Q: What does r2SCAN+rVV10, for the best-conducting or the mean polarisation give for Au3K2BH4 (space group P3)?
A: The photon energy at which transitions between bands give an ε2 of 1 for the best-conducting or the mean polarisation is 1.64 eV and the energy of the lowest plasmon for the best-conducting or the mean polarisation is 3.99 eV.

Task: estimate the r2SCAN+rVV10, for the best-conducting or the mean polarisation result for PtCuAsS2 (space group Cmc21).
Answer: photon energy at which transitions between bands give an ε2 of 1 for the best-conducting or the mean polarisation 0.60 eV

Task: estimate the r2SCAN, for the best-conducting or the mean polarisation result for Pd2CaSrP2 (space group P-6m2).
Answer: photon energy at which transitions between bands give an ε2 of 1 for the best-conducting or the mean polarisation 0.64 eV and energy of the lowest plasmon for the best-conducting or the mean polarisation 3.63 eV

Task: estimate the r2SCAN+rVV10, for the best-conducting or the mean polarisation result for BiLu2Cl2 (space group P-3m1).
Answer: photon energy at which transitions between bands give an ε2 of 1 for the best-conducting or the mean polarisation 0.67 eV and energy of the lowest plasmon for the best-conducting or the mean polarisation 6.80 eV

Task: estimate the r2SCAN+rVV10, for the best-conducting or the mean polarisation result for dicalcium stannide (space group P63/mmc).
Answer: photon energy at which transitions between bands give an ε2 of 1 for the best-conducting or the mean polarisation 0.58 eV

Q: What does r2SCAN+rVV10, for the best-conducting or the mean polarisation give for PtCaP (space group Pmc21)?
A: The photon energy at which transitions between bands give an ε2 of 1 for the best-conducting or the mean polarisation is 0.90 eV.

Q: What does r2SCAN, for the best-conducting or the mean polarisation give for zirconium trichloride (space group R-3c)?
A: The photon energy at which transitions between bands give an ε2 of 1 for the best-conducting or the mean polarisation is 4.97 eV and the energy of the lowest plasmon for the best-conducting or the mean polarisation is 2.40 eV.

Q: What does r2SCAN, for the best-conducting or the mean polarisation give for IrI2F2 (space group Cmmm)?
A: The photon energy at which transitions between bands give an ε2 of 1 for the best-conducting or the mean polarisation is 1.25 eV and the energy of the lowest plasmon for the best-conducting or the mean polarisation is 2.90 eV.

Q: What does r2SCAN, for the best-conducting or the mean polarisation give for dicalcium nitride (space group R-3m)?
A: The photon energy at which transitions between bands give an ε2 of 1 for the best-conducting or the mean polarisation is 1.94 eV and the energy of the lowest plasmon for the best-conducting or the mean polarisation is 1.47 eV.

Task: estimate the r2SCAN+rVV10, for the best-conducting or the mean polarisation result for Ag2BeCl6 (space group C222).
Answer: photon energy at which transitions between bands give an ε2 of 1 for the best-conducting or the mean polarisation 0.31 eV and energy of the lowest plasmon for the best-conducting or the mean polarisation 3.00 eV

Task: estimate the r2SCAN, for the best-conducting or the mean polarisation result for Zr2BBr2 (space group P-3m1).
Answer: photon energy at which transitions between bands give an ε2 of 1 for the best-conducting or the mean polarisation 0.99 eV and energy of the lowest plasmon for the best-conducting or the mean polarisation 19.43 eV

Task: estimate the r2SCAN, for the best-conducting or the mean polarisation result for Ca3LiF6 (space group R-3m).
Answer: photon energy at which transitions between bands give an ε2 of 1 for the best-conducting or the mean polarisation 10.11 eV and energy of the lowest plasmon for the best-conducting or the mean polarisation 1.53 eV

Q: What does r2SCAN, for the best-conducting or the mean polarisation give for Ta2N3 (space group P-4m2)?
A: The photon energy at which transitions between bands give an ε2 of 1 for the best-conducting or the mean polarisation is 1.52 eV and the energy of the lowest plasmon for the best-conducting or the mean polarisation is 1.32 eV.

Q: What does r2SCAN+rVV10, for the best-conducting or the mean polarisation give for Ta3Tl2S6 (space group R32)?
A: The photon energy at which transitions between bands give an ε2 of 1 for the best-conducting or the mean polarisation is 0.57 eV and the energy of the lowest plasmon for the best-conducting or the mean polarisation is 20.28 eV.

Q: What does r2SCAN+rVV10, for the best-conducting or the mean polarisation give for Lu2PBr2 (space group P-3m1)?
A: The photon energy at which transitions between bands give an ε2 of 1 for the best-conducting or the mean polarisation is 2.64 eV and the energy of the lowest plasmon for the best-conducting or the mean polarisation is 1.79 eV.

Q: What does r2SCAN+rVV10, for the best-conducting or the mean polarisation give for ThKSe4 (space group Pmmm)?
A: The photon energy at which transitions between bands give an ε2 of 1 for the best-conducting or the mean polarisation is 1.47 eV and the energy of the lowest plasmon for the best-conducting or the mean polarisation is 4.13 eV.

Q: What does r2SCAN+rVV10, for the best-conducting or the mean polarisation give for BeMgN (space group R-3m)?
A: The photon energy at which transitions between bands give an ε2 of 1 for the best-conducting or the mean polarisation is 0.63 eV and the energy of the lowest plasmon for the best-conducting or the mean polarisation is 3.37 eV.

Task: estimate the r2SCAN, for the best-conducting or the mean polarisation result for Mg2B3C (space group Pmm2).
Answer: photon energy at which transitions between bands give an ε2 of 1 for the best-conducting or the mean polarisation 4.33 eV and energy of the lowest plasmon for the best-conducting or the mean polarisation 2.46 eV

Task: estimate the r2SCAN, for the best-conducting or the mean polarisation result for AlBeB (space group F-43m).
Answer: photon energy at which transitions between bands give an ε2 of 1 for the best-conducting or the mean polarisation 2.59 eV

Task: estimate the r2SCAN, for the best-conducting or the mean polarisation result for Cu3AlO2 (space group P-3m1).
Answer: photon energy at which transitions between bands give an ε2 of 1 for the best-conducting or the mean polarisation 0.95 eV

Q: What does r2SCAN+rVV10, for the best-conducting or the mean polarisation give for LuZnSi (space group P-6m2)?
A: The photon energy at which transitions between bands give an ε2 of 1 for the best-conducting or the mean polarisation is 0.85 eV and the energy of the lowest plasmon for the best-conducting or the mean polarisation is 15.75 eV.

Q: What does r2SCAN+rVV10, for the best-conducting or the mean polarisation give for BaPtSb (space group P-6m2)?
A: The photon energy at which transitions between bands give an ε2 of 1 for the best-conducting or the mean polarisation is 0.40 eV and the energy of the lowest plasmon for the best-conducting or the mean polarisation is 2.95 eV.

Task: estimate the r2SCAN+rVV10, for the best-conducting or the mean polarisation result for fluorite-type lutetium dihydride (space group Fm-3m).
Answer: photon energy at which transitions between bands give an ε2 of 1 for the best-conducting or the mean polarisation 2.40 eV and energy of the lowest plasmon for the best-conducting or the mean polarisation 1.83 eV

Task: estimate the r2SCAN+rVV10, for the best-conducting or the mean polarisation result for AgCa2O3 (space group Immm).
Answer: photon energy at which transitions between bands give an ε2 of 1 for the best-conducting or the mean polarisation 3.16 eV and energy of the lowest plasmon for the best-conducting or the mean polarisation 2.30 eV

Q: What does r2SCAN+rVV10, for the best-conducting or the mean polarisation give for CuCaI (space group P-3m1)?
A: The photon energy at which transitions between bands give an ε2 of 1 for the best-conducting or the mean polarisation is 0.41 eV and the energy of the lowest plasmon for the best-conducting or the mean polarisation is 2.09 eV.

Q: What does r2SCAN+rVV10, for the best-conducting or the mean polarisation give for Cs2Ag3BH4 (space group R3m)?
A: The photon energy at which transitions between bands give an ε2 of 1 for the best-conducting or the mean polarisation is 0.44 eV and the energy of the lowest plasmon for the best-conducting or the mean polarisation is 2.89 eV.

Q: What does r2SCAN+rVV10, for the best-conducting or the mean polarisation give for Ag2CaSr2O5 (space group Immm)?
A: The photon energy at which transitions between bands give an ε2 of 1 for the best-conducting or the mean polarisation is 1.94 eV and the energy of the lowest plasmon for the best-conducting or the mean polarisation is 2.57 eV.

Q: What does r2SCAN, for the best-conducting or the mean polarisation give for Na2Ga3N3 (space group P3m1)?
A: The photon energy at which transitions between bands give an ε2 of 1 for the best-conducting or the mean polarisation is 0.33 eV and the energy of the lowest plasmon for the best-conducting or the mean polarisation is 1.72 eV.

Q: What does r2SCAN, for the best-conducting or the mean polarisation give for GaSrN (space group P4/nmm)?
A: The photon energy at which transitions between bands give an ε2 of 1 for the best-conducting or the mean polarisation is 0.74 eV and the energy of the lowest plasmon for the best-conducting or the mean polarisation is 0.76 eV.

Q: What does r2SCAN, for the best-conducting or the mean polarisation give for SnNa5 (space group F-43m)?
A: The photon energy at which transitions between bands give an ε2 of 1 for the best-conducting or the mean polarisation is 0.37 eV.

Task: estimate the PBEsol, for the best-conducting or the mean polarisation result for SrAs (space group P-6m2) (wavelength: 633, thickness: 10).
Answer: photon energy at which transitions between bands give an ε2 of 1 for the best-conducting or the mean polarisation 1.26 eV

Q: What does r2SCAN, for the best-conducting or the mean polarisation give for PtThP (space group P-6m2)?
A: The photon energy at which transitions between bands give an ε2 of 1 for the best-conducting or the mean polarisation is 0.93 eV and the energy of the lowest plasmon for the best-conducting or the mean polarisation is 1.05 eV.